Calculated properties

When a neutral nitrogen vacancy defect (site 2 of 8) in Sn3Ge2SiN8 [Pm] (28-atom cell, chemical potentials of the pure elements) is calculated with DFT-PBEsol, the ΔEf is 1.1 eV.
We ran PBEsol+D3 on a neutral Cs vacancy in Cs2HgO2 [I4/mmm] (under -2% of biaxial strain in the (001) plane, 25-atom cell, from the pure elements) and found that its ΔEf is 4.0 eV.
We ran DFT-PBEsol on a neutral sulfur vacancy defect (site 4 of 4) in W3MoS4Te4 [Pm] (24-atom cell, chemical potentials of the pure elements) (remark: doubtful: it includes the strain energy of another functional's geometry) and found that its ΔEf is 2.7 eV.
When a neutral titanium vacancy defect in HfTiSi4 [Amm2] (30-atom cell, chemical potentials of the pure elements) is calculated with DFT-PBE, the ΔEf is 2.7 eV.